Calculated properties

Task: estimate the DFT (r2SCAN) result for Zr2Re7N14 (Amm2).
Answer: density 10.46 g/cm³, energy above competing phases -4 meV/atom, cohesive energy 6.20 eV/atom and states at Fermi level 0.11 per eV per atom